{"compound": "ordered Ga0.6Al0.4As", "space_group": "Cm, No. 8", "system": "Ge on the Ga site (Ge_Ga) (site 1 of 3), 1 in 9", "method": "r2SCAN", "remark": "doubtful", "ΔE_sub [eV]": 1.63}
{"compound": "B20 MnSi", "space_group": "P213", "system": "(001) surface, 6.7 Å film", "method": "r2SCAN", "remark": "doubtful", "work function [eV]": 4.47}
{"compound": "ScBi2SbTe6", "space_group": "Cm", "system": "sheet, 1 layer", "method": "WC", "harmonic average of the effective mass of holes over crystal directions [m_e]": 0.800}
{"compound": "TaMoCo2", "space_group": "Pmmm, No. 47", "system": "(110) facet, 8.6 Å film", "method": "r2SCAN", "work function [eV]": 4.83}
{"compound": "α-ZrSi", "space_group": "Pnma", "system": "(010) surface, 3.8 Å film", "method": "PBE", "work function [eV]": 3.87}
{"compound": "TaVO4", "space_group": "Cmmm, No. 65", "method": "PBEsol", "lattice constant a [Å]": 6.549, "b-axis length [Å]": 6.654, "lattice constant c [Å]": 2.995}
{"compound": "Pd2GeSi", "space_group": "Pmc21", "system": "(010) surface, 18.5 Å film", "method": "PBE", "remark": "doubtful: it includes the strain energy of another functional's geometry", "surface energy [J m⁻²]": 1.42}
{"compound": "Ta2Nb4O15", "space_group": "Cm", "method": "WC", "remark": "doubtful: it includes the strain energy of another functional's geometry", "E_form [eV atom⁻¹]": -2.73}
{"compound": "SrAl2Si2", "space_group": "P-3m1, No. 164", "system": "(10-11) facet, 13.1 Å film", "method": "PBE", "surface energy [J m⁻²]": 0.88}
{"compound": "PbSi2C3", "space_group": "Imm2, No. 44", "system": "(100) facet, 9.8 Å film", "method": "PW91", "remark": "doubtful: it includes the strain energy of another functional's geometry", "surface energy [J m⁻²]": 2.08}
{"compound": "TaNb2C3", "space_group": "I4/mmm, No. 139", "system": "(001) facet, 20.0 Å film", "method": "PBEsol", "density of electronic states g(E) within roughly 0.2 eV on either side of the Fermi level [states/eV per atom]": 0.316}
{"compound": "Ni3Ga", "space_group": "Pm-3m", "system": "Bi substituting for Ga, 1 in 8", "method": "PBE", "lattice constant a [Å]": 3.618, "average bond length at the dopant site (12 nearest neighbors) [Å]": 2.647, "ΔV_atom/V_atom [%]": 2.803}
{"compound": "PdNiSi2", "space_group": "Pmn2_1, No. 31", "system": "(100) facet, 5.1 Å film", "method": "r2SCAN", "work function [eV]": 4.56}
{"compound": "Hf3As2S3", "space_group": "P-62m, No. 189", "system": "neutral Hf vacancy defect (Vac_Hf), 24-atom cell, from the pure elements", "method": "r2SCAN", "energy of formation [eV]": 5.17}
{"compound": "IrPdGe2", "space_group": "Pmc2_1, No. 26", "system": "(010) facet, 12.4 Å film", "method": "PBEsol", "calculated band gap [eV]": 0.00}
{"compound": "Ta4NbC5", "space_group": "R-3m", "system": "neutral C vacancy (site 3 of 3), 40-atom cell, from the pure elements", "method": "PET-OMAD-S (machine-learned potential)", "energy of formation [eV]": 0.47}
{"compound": "GaVC2", "space_group": "R3m, No. 160", "system": "neutral C vacancy defect (Va_C) (next to 3 Ga and 1 V), 28-atom cell, from the pure elements", "method": "PBEsol", "remark": "doubtful: it includes the strain energy of another functional's geometry", "energy of formation [eV]": 0.38}
{"compound": "LiAlW2O8", "space_group": "P2, No. 3", "method": "PET-OMat-S (machine-learned potential)", "V/N [Å³/atom]": 10.7}
{"compound": "α-Si3N4", "system": "O on the N site (O_N) (site 2 of 4), 1 in 16", "method": "PBE+D3", "remark": "doubtful", "total magnetization of the cell [μB]": 0.434, "largest single-site spin moment (m_max) [μB]": 0.036}
{"compound": "In2BiTe3", "system": "(10-10) thin film, about 8 Å thick ({211} on the underlying cubic axes), with Y for the outermost In", "method": "PBEsol", "calculated band gap [eV]": 0.00}
{"compound": "rock-salt LaAs", "space_group": "Fm-3m, No. 225", "method": "PBE", "remark": "doubtful", "density of electronic states g(E) within roughly 0.2 eV on either side of the Fermi level [states/eV per atom]": 0.091}
{"compound": "InGa2PAs2", "space_group": "P3m1, No. 156", "system": "Mg on the Ga site (Mg_Ga) (next to 1 As and 3 P), 1 in 8", "method": "BLYP", "remark": "doubtful: it includes the strain energy of another functional's geometry", "ΔE_sub [eV]": -0.35}
{"compound": "In2CuIrSn2", "space_group": "R-3m, No. 166", "system": "(11-20) facet, 9.0 Å film", "method": "MACE-MPA-0 (machine-learned potential)", "surface energy [J m⁻²]": 0.63}
{"compound": "Al4B4N4AsP3", "space_group": "P-6m2", "method": "MACE-MPA-0+D3(BJ) (machine-learned potential)", "remark": "doubtful: it relaxed to a cell whose proportions differ from the given one's by over 8%", "E_form [eV atom⁻¹]": -0.42}
{"compound": "PbS", "space_group": "P6_3mc, No. 186", "system": "Cl on the S site (Cl_S), 1 in 18", "method": "rev-vdW-DF2", "lattice constant a [Å]": 4.126, "lattice constant c [Å]": 7.382, "average bond length at the dopant site (6 nearest neighbors) [Å]": 3.147, "ΔV_atom/V_atom [%]": -0.051}
{"compound": "hexagonal La2O3", "space_group": "P-3m1, No. 164", "system": "(0001) facet, 18.1 Å film", "method": "SevenNet-l3i5 (machine-learned potential)", "surface energy [J m⁻²]": 0.63}
{"compound": "B4SbP3", "space_group": "P-43m, No. 215", "system": "neutral P vacancy defect (Vac_P), 32-atom cell", "method": "HSE06", "calculated HOMO-LUMO gap [eV]": 0.000}
{"compound": "Ba2Pd4Bi3As", "space_group": "I4mm, No. 107", "method": "rVV10", "remark": "doubtful: it includes the strain energy of another functional's geometry", "E_form [eV atom⁻¹]": -0.50}
{"compound": "PtNiSi2", "system": "(110) thin film, about 9 Å thick", "method": "PBE", "work function [eV]": 4.75}
{"compound": "GaBAl6N8", "space_group": "Cm, No. 8", "method": "r2SCAN", "remark": "doubtful: it includes the strain energy of another functional's geometry", "energy of mixing ΔE_mix (reference states: GaAl3N4 and BAl3N4, both in space group Cm) [meV atom⁻¹]": 12.17}
{"compound": "Ga2S2Te", "space_group": "I4_1md, No. 109", "method": "r²SCAN+rVV10", "V/N [Å³/atom]": 25.3}
{"compound": "PbGeO4", "space_group": "Cmmm, No. 65", "system": "Bi on the Pb site (Bi_Pb), 1 in 4", "method": "PBE", "lattice constant a [Å]": 6.729, "b-axis length [Å]": 6.856, "lattice constant c [Å]": 3.201, "average bond length at the dopant site (6 nearest neighbors) [Å]": 2.192, "ΔV_atom/V_atom [%]": 1.150}